YCuMg5 [#123] by DFT (r2SCAN) => wavenumber of the lowest-lying optical phonon at the Brillouin zone centre (negative if imaginary) 105.2 cm^-1
MgCdHg2Se4 [Pm] by r2SCAN+D3(BJ)-ATM => wavenumber of the lowest-lying optical phonon at the Brillouin zone centre (negative if imaginary) 18.80 cm^-1